Relaxed structures from a DFT study of the aqueous oxidation of the Si-H bond of Si(SiH3)2(OH)-H (a cluster model of silicon) by H2O2 with HCl; 3 further explicit waters, its parts already together, multistep oxidation

They can include metastable forms and fragments. Learned potentials proposed many of the starting structures.

The reactants' complex (1 Cl, 17 H, 6 O and 3 Si atoms, singlet), relaxed in B3LYP-D4 in a continuum of water:
27
pbc="F F F"
O 1.284 1.121 -0.375
Si 2.188 0.299 0.782
Si 3.117 -1.563 -0.309
Si 0.882 -0.398 2.612
H 3.27 1.194 1.278
O -3.349 1.224 -1.767
O -2.072 1.79 -2.114
Cl -0.938 2.987 0.52
O -0.185 -0.027 -2.166
O -2.437 0.18 0.599
O -1.154 -1.835 -0.69
H 0.625 1.8 -0.057
H 4.01 -2.287 0.634
H 2.032 -2.484 -0.741
H 3.903 -1.157 -1.504
H 0.144 0.73 3.236
H -0.095 -1.437 2.193
H 1.791 -0.993 3.629
H -3.146 0.696 -0.949
H -1.801 2.325 -1.314
H -0.453 -2.254 -0.166
H -0.947 0.639 -2.235
H -0.561 -0.833 -1.62
H -3.045 0.083 1.349
H -1.922 1.001 0.777
H -1.615 -1.214 -0.073
H 0.473 0.416 -1.528

The products' complex (1 Cl, 17 H, 6 O and 3 Si atoms, singlet), relaxed in B3LYP-D4 in a continuum of water:
27
pbc="F F F"
O -0.761 0.412 1.267
Si -0.666 1.189 -0.202
Si 0.272 3.297 0.231
Si -2.785 1.201 -1.24
H 2.65 -3.444 -1.183
O 2.03 -3.037 -0.557
O 0.438 0.396 -1.187
Cl -0.675 -2.337 -1.968
O -1.767 -2.051 0.982
O 2.567 -0.61 0.011
O 1.7 -0.189 2.377
H -1.499 -2.244 0.053
H 1.624 3.138 0.831
H 0.394 4.074 -1.03
H -0.587 4.055 1.178
H -3.62 2.277 -0.64
H -2.652 1.468 -2.697
H -3.484 -0.096 -1.048
H 1.182 -2.931 -1.056
H 0.111 -0.465 -1.568
H -1.188 -0.492 1.251
H 0.784 0.08 2.122
H -2.737 -2.071 0.97
H 2.423 -1.614 -0.199
H 1.839 -0.139 -0.507
H 2.09 0.589 2.807
H 2.316 -0.459 1.002

The products' complex (1 Cl, 17 H, 6 O and 3 Si atoms, singlet), relaxed in B3LYP-D4 in a continuum of water:
27
pbc="F F F"
O 1.055 1.085 -0.378
Si -0.591 1.279 -0.222
Si -1.066 2.685 1.611
Si -1.367 2.025 -2.308
H -1.17 -0.619 0.918
O -0.299 -2.248 -1.353
O -1.31 -0.219 0.016
Cl -0.496 -1.396 2.724
O 2.127 0.146 1.885
O 0.37 -3.606 0.695
O 1.744 -0.938 -2.151
H -0.165 -4.404 0.832
H -0.263 2.304 2.803
H -2.51 2.613 1.96
H -0.737 4.09 1.252
H -0.713 3.309 -2.671
H -1.057 1.014 -3.355
H -2.838 2.234 -2.263
H -0.793 -1.487 -0.912
H 1.534 0.798 0.452
H 0.563 -1.813 -1.72
H 1.36 -0.354 2.254
H 2.31 0.838 2.54
H -0.023 -2.863 -0.567
H 0.108 -2.985 1.421
H 2.597 -1.331 -1.907
H 1.631 -0.158 -1.554

An intermediate (1 Cl, 17 H, 6 O and 3 Si atoms, singlet), relaxed in B3LYP-D4 in a continuum of water:
27
pbc="F F F"
O -1.044 1.294 1.819
Si 0.372 0.686 0.602
Si 0.746 -1.276 1.851
Si 1.739 2.548 0.991
H -0.655 0.772 -0.444
O 1.618 -0.026 -0.83
O 1.671 0.823 -1.991
Cl -2.247 -1.734 -1.457
O 0.814 -2.266 -1.682
O -0.687 0.442 -3.149
O -3.097 -0.091 1.109
H -0.909 1.347 2.781
H -0.449 -2.156 1.794
H 0.964 -0.866 3.264
H 1.933 -2.032 1.381
H 1.678 2.896 2.435
H 3.146 2.256 0.623
H 1.262 3.718 0.209
H 1.357 -0.974 -1.184
H 0.767 0.69 -2.426
H -1.908 0.775 1.636
H 1.101 -3.049 -1.185
H -0.172 -2.226 -1.586
H -1.213 -0.215 -2.632
H -0.57 0.034 -4.021
H -3.382 -0.74 1.771
H -2.835 -0.627 0.319

An intermediate (1 Cl, 17 H, 6 O and 3 Si atoms, singlet), relaxed in B3LYP-D4 in a continuum of water:
27
pbc="F F F"
O -0.356 1.271 2.604
Si 0.109 -0.406 0.893
Si -2.234 -0.542 0.737
Si 1.093 -1.466 2.736
H 0.799 0.811 0.422
O 0.429 -1.502 -0.463
O 1.866 -1.684 -0.608
Cl -1.431 2.054 -1.992
O -0.227 -0.524 -2.782
O -1.141 3.259 0.93
O 1.918 -0.115 -4.111
H -1.034 1.126 3.282
H -2.893 0.774 0.901
H -2.66 -1.152 -0.55
H -2.699 -1.432 1.837
H 0.141 -1.484 3.878
H 2.326 -0.757 3.168
H 1.452 -2.874 2.413
H -0.638 0.385 -2.545
H 1.953 -2.649 -0.502
H -1.195 2.874 0.023
H 0.643 -0.359 -3.308
H 0.02 -0.965 -1.899
H -0.665 2.05 2.071
H -0.488 3.972 0.857
H 2.61 0.282 -3.556
H 2.302 -0.948 -4.432
